We ran LDA on BeZnSe2 [P-4m2, no. 115] and found that its average volume per atom is 19.0 Å³ per atom.